crystal, symmetry, case, theory, remark, oxygen-17 hyperfine interaction tensor eigenvalue closest to zero [MHz], oxygen-17 hyperfine interaction tensor eigenvalue with the middle absolute value [MHz], ¹⁷O A-tensor eigenvalue of largest magnitude [MHz], core-polarization contribution to the ¹⁷O isotropic hyperfine coupling constant [MHz]
monoclinic HfO2, "P21/c, no. 14", "As replacing O, charge +2, spin 1/2, on the O site with 3 Hf at a mean 2.08 Å, about C1 symmetry, nucleus: O with 1 As at 1.91 Å and 3 Hf at 2.19 to 2.21 Å, 1.91 Å from the atom with the most spin", HSE, this charge is never the stable one, -10.1, -12.4, -42.8, 7.29
alpha-quartz SiO2, "P3221, no. 154", "O vacancy neighboring As replacing Si, charge 0, spin 1/2, about C1 symmetry, nucleus: O with 2 Si at 1.62 to 1.63 Å, 1.63 Å from the atom with the most spin", HSE, -, -65.2, -66.1, -82.9, 2.95